DFT results

At the GGA-PBEsol level, Si transport along the Σ9 (221) symmetric [1-10]-tilt grain boundary in face-centered cubic Al (remark: the same calculation in r2SCAN missed its lab check) shows an Em(Si_Al–V_Al) along [1-10] of 0.39 eV, an Em(Si_Al–V_Al) along [11-4] of 0.64 eV, a Si interstitial(cy) migration barrier along [1-10] of 0.45 eV and a Si interstitial(cy) migration barrier along [11-4] of 0.80 eV.